Computed values

(2×2)-O_fcc/Ir(111) at θ_O = 0.25, C atom (bonded to F, and to O and Ir of the surface) of intact adsorbed CF, adsorbate coverage of 0.98 per nm² / RPBE ΔSCF on r2SCAN+rVV10 geometries (remark: its lab check passed, but had no case like this; at best metastable, as a reacted form is lower; a bond of the surface opens) / C 1s BE (vs. EF, one-point calibration to experiment) 287.05 eV
bare α-Al2O3(0001), surface Al atom (bonded to 3 O, and to Cl of the adsorbate; 0.3 Å above the adsorbate-free surface's top heavy atom; one of 3 alike) beside intact adsorbed TaCl5, coverage 0.73 per nm² / HSE06 ΔSCF on r2SCAN+rVV10 geometries (remark: its lab check passed, but had no case like this) / ΔBE(Al 2p3/2) vs. the substrate peak 0.30 eV
Si (Fd-3m) with N on 3.12% of the Si sites (1.5×10²¹ cm⁻³), periodic array of neutral dopants, at the undoped r2SCAN lattice, site symmetry 3m, no spin-orbit coupling / r²SCAN (remark: not checked against measurements; another form is close in energy, and other methods may prefer it; other states lie between the host-like edges) / calculated dopant-induced band-gap change ΔEg between host-derived band edges 0.064 eV
Zr_W–H_ad defect pair in a free-standing trigonal-prismatic (2H) WS2 monolayer / rev-vdW-DF2 (remark: the same atoms are lower as another defect; not checked against measurements) / binding energy of the complex (energy released on pairing) for neutral pair from neutral constituents 1.52 eV
adsorbate-free Si(001)-(2×1) with one Sb atom immediately below the reaction site, reaction BH3(g) → BH2* + H* (dissociative adsorption) at the two atoms of one dimer (bare Si and bare Si), slab model with a 2.36 nm² lateral cell / r2SCAN+rVV10 (remark: not checked against measurements) / energy of adsorption before reaction, with negative values for bound states -2.04 eV / ΔE_rxn from the separated reactants to the product -1.97 eV
the reaction Al(CH3)3Cl* → Al(CH3)3* + Cl* on Rh(211) / RPBE//rev-vdW-DF2 (remark: this method puts whole depositions too far uphill; a pose with a barely broken bond is lower) / ΔEr (each adsorbed species calculated separately) -0.88 eV
amorphous HfO2 with 6.7 OH per nm², N atom (bonded to 3 H, and to Hf of the surface) of intact adsorbed NH3, coverage 0.84 per nm² / r2SCAN on r2SCAN+rVV10 geometries (remark: one small patch, and a learned potential made the glass) / atoms-in-molecules (AIM) charge on N in the ground state -1.27 e / QTAIM charge of N in the presence of the core hole, including the hole's charge -1.31 e / adsorbate's uptake of Bader electrons in response to core ionisation (overstates the charge transfer) 0.15
AlH2(Me-amd) adsorbed on Al-terminated RuAl(100), Me-amd: N,N'-dimethylacetamidinate / optB88-vdW//rev-vdW-DF2 (remark: the same calculation in rev-vdW-DF2 missed its lab check) / adsorption energy (negative values indicate binding) -2.49 eV / ΔE_form (ref. Al(s), CH4(g), NH3(g), H2(g)) 1.35 eV
Li + Kr system (two neutral atoms in free space), lowest potential curve found, separated-atom asymptote set to zero / scalar-relativistic LDA (remark: not checked against measurements) / interaction potential at an internuclear distance of 0.1 Å 7564.0 eV / interaction potential at an internuclear distance of 0.125 Å 5251.2 eV / interaction potential at an internuclear distance of 0.15 Å 3803.8 eV / interaction potential at an internuclear distance of 0.2 Å 2180.2 eV / interaction potential at an internuclear distance of 0.25 Å 1375.5 eV / interaction potential at an internuclear distance of 0.3 Å 937.5 eV
a-Ta2O5 slab with 4.7 surface OH per nm², reaction [C2H3O2]H* + HfCl4 → [C2H3O2]HfCl3* + HCl at a full inhibitor layer of acetic acid (bound by AcOH + OH* → C2H3O2* + H2O; 3.9 per nm²), 1.27 nm² slab cell, gas phase at 10 Pa / transition-state theory on optB88-vdW//r2SCAN+rVV10 (remark: not checked against measurements; an unconfirmed saddle; one patch of a glass that a learned potential made; the slab has a lower form; with estimated vibrations) / activation energy for reaction out of the adsorbed state from the Arrhenius equation at 250 °C 1.32 eV / log10 of the first-order rate constant for reaction of the adsorbed species, in s⁻¹, at 250 °C 0.4 / log10 of the backward rate constant (s⁻¹) at 250 °C 9.2 / log10 of the fraction of impinging molecules that react at 250 °C -0.1
otherwise H-covered Si(001)-2×1 with rebonded SB steps, reaction Si3H8(g) → SiH(SiH3)2* + H* (dissociative adsorption) at the two atoms of the upper terrace's last dimer (bare Si and bare Si), 4.73 nm² cell / r2SCAN+rVV10 (remark: not checked against measurements) / energy of adsorption before reaction, with negative values for bound states -0.45 eV / ΔE_rxn from the separated reactants to the product -2.52 eV
atomic N adsorbed on bare β-Mo2N(001), coverage 0.69 per nm² / r2SCAN+rVV10 (remark: this method missed its lab check; the surface is metastable, as it has a lower form) / E_ads (negative for stable adsorption) -5.96 eV / energy of adsorption from half an isolated N2 molecule -1.17 eV
gaseous GaCl3(py)⁺, doublet, cation of: trichloro(pyridine)gallium / ωB97X-D3(BJ) / energy of zero-point vibrations 2.623 eV
amorphous Si3N4 slab terminated by NH2 (4.3 nm⁻²) and NH (4.3 nm⁻²), C atom (in C9H10O2Ru; bonded to 3 H and C) of reacted RuCpEt(CO)2 (inserted into a surface Si-N bond), adsorbate coverage of 0.86 per nm² / r2SCAN on r2SCAN+rVV10 geometries (remark: one small patch, and a learned potential made the glass; the surface is metastable, as it has a lower form; other products may be lower) / atoms-in-molecules (AIM) charge on C in the ground state 0.05 e / QTAIM charge of C in the presence of the core hole, including the hole's charge -1.08 e / adsorbate's uptake of Bader electrons in response to core ionisation (overstates the charge transfer) 0.10
wurtzite Al0.67Sc0.33N with Zn on 2.08% of the cation sites and O on 2.08% of the anion sites, stress-free, one quasi-random Al31Sc16ZnN47O cell, single domain / r2SCAN+rVV10 (remark: not checked against measurements) / elastic modulus C11 309 GPa / elastic modulus C12 153 GPa / elastic modulus C13 134 GPa / elastic modulus C33 196 GPa / elastic modulus C44 101 GPa
dissociation of adsorbed Si2H6 into adsorbed SiH3SiH2 and H on the Co/Si-terminated CoSi(100) surface / harmonic transition-state theory on r2SCAN+rVV10//rev-vdW-DF2 (remark: the same calculation in rev-vdW-DF2 missed its lab check on barriers; the barrier may be too low, as DFT didn't follow the whole path; it probably has a faster way to split; the slab's lower magnetic state isn't used) / log₁₀ of the forward rate constant kf (s⁻¹) at 200 °C 11.2 / log₁₀ of the forward rate constant kf (s⁻¹) at 300 °C 11.5 / log₁₀ of the forward rate constant kf (s⁻¹) at 400 °C 11.8 / log10 kb (s⁻¹ per site, unit coverages) at 300 °C 7.3 / log10 of the reactive uptake coefficient per gas-surface collision at T = 300 °C 0.0
Al at the (11-21)[1-100] symmetric tilt grain boundary in hcp Ru, substituting for Ru, 4.77 solute atoms per nm² / PBEsol + Landauer transport (remark: the same calculation in r2SCAN missed its lab check on pure metals' clean boundaries; the solute changed the boundary's structure; may not be converged) / RA_doped − RA_clean 0.266 fΩ m² / area-specific resistance 0.663 fΩ m² / electron reflection coefficient R (mean) 50.9 % / Landauer conductance per unit area 0.7679 ×10¹⁵ S/m²
wurtzite AlN with Zn on 8.33% of the cation sites and Hf on 8.33% of the cation sites, (0001) film at +2% biaxial strain, one quasi-random Al40Zn4Hf4N48 cell / PBEsol (remark: not checked against measurements) / static dielectric tensor component ε11 = ε22 at constant strain (3 ∥ c) 9.46 / static dielectric constant parallel to c at constant strain, ε∥^S 12.94
gallium zinc oxide (amorphous, 2 Ga per 1 Zn), Ga atom (with a share of the trapped electrons; neighbours O at 1.90, 1.98, 2.01 and 2.11 Å; nearest metal Ga at 2.61 Å; 1.56 Å from the defect) at an O vacancy (charge 0; the missing O was bonded to 3 Ga; nearest metals Ga at 1.4 Å, Ga at 1.6 Å, Ga at 2.3 Å, Ga at 3.4 Å and Zn at 3.4 Å) / r²SCAN (remark: a learned potential made the glass) / defect-induced increase in the s-electron population of the atom's sphere 0.07
AlN(10-10), initially unterminated, after 2.2 N/nm² were exchanged for 3 F each, removal of one surface atom as AlF3(g), periodic surface cell, 0.93 nm² in area / rev-vdW-DF2//r2SCAN+rVV10 (remark: not checked against measurements; an upper bound) / lowest removal energy found among the sites, with any ligands supplied by the surface 7.16 eV
amorphous TaC with one Ta atom replaced by Na, avg. over sites / r²SCAN (remark: not checked against measurements; a learned potential made the glass; some hops differ from the host atom's; sites were chosen for an easy hop of the host's atom) / binding energy with an adjacent tantalum vacancy, positive when binding is favorable 0.26 eV
Zn(C2H5)(ads) → Zn(ads) + C2H5(ads) on Ni(111) / RPBE//rev-vdW-DF2 / Ea from the adsorbed reactant 1.13 eV
the reaction C2H5* → CH3* + CH2* on Co(0001) / RPBE//rev-vdW-DF2 (remark: not checked against measurements) / ΔEr (each adsorbed species calculated separately) 0.23 eV
an O vacancy near the interface of amorphous SiO2 on amorphous InGaZnO4, 0.3 Å into the amorphous SiO2 from interface 1, at a site bonded to 1 In + 1 Si + 1 Zn / HSE06 (remark: one site in one model; one charge is only metastable; a nearby site is lower; a lower state of another sort isn't counted; not converged with the cell's size; this method missed its lab check; includes rebonding) / ΔQ (+2/0) 14.9 amu^½ Å